| Compound | System | Theory | Remark | Result |
|---|---|---|---|---|
| OH-terminated amorphous Al$_{2}$O$_{3}$ (7.2 OH nm⁻²) | SnCl4 adsorbed, lateral cell area 1.11 nm², under 10 Pa of gas | transition-state theory on optB88-vdW//r2SCAN+rVV10 | not checked against measurements; one patch of a glass that a learned potential made; the slab has a lower form | log10 of the equilibrium fractional coverage of the molecular (non-dissociated) precursor state at 250 °C, ignoring its reactions -0.5 |
| polar orthorhombic (Pca21) ZrO$_{2}$ with Ge on 6.25% of the cation sites | (001) film, in-plane biaxial strain +2%, a single quasi-random Zr$_{30}$Ge$_{2}$O$_{64}$ configuration | HSE06 on r2SCAN+rVV10 geometries | not checked against measurements | calculated VBM–CBM gap (counting any defect levels) 5.50 eV |
| nitrogen substituting for oxygen in amorphous InGaZnO$_{4}$ | O site with Ga–O = 1.89 Å, Zn–O = 2.02 Å and In–O = 2.18 Å before defect formation | r²SCAN | a learned potential made the glass; not checked against measurements, and a related check on crystals missed; a single hole may be bound too weakly; one site in one model | (+1/0) thermodynamic transition level below the conduction band edge 1.25 eV; (0/-1) thermodynamic transition level below the conduction band edge 0.58 eV; (+1/0) thermodynamic transition level above the valence band edge 0.11 eV; (0/-1) thermodynamic transition level above the valence band edge 0.78 eV |
| the reaction Al(CH3)Cl2* → Al(CH3)Cl* + Cl* on Mo(110) | - | RPBE//rev-vdW-DF2 | no saddle, as the path falls straight to the products; a reactant or product has no intact minimum; further bonds break past the saddle | highest energy on the proposed pathway, relative to the vapor-phase reactant -1.16 eV |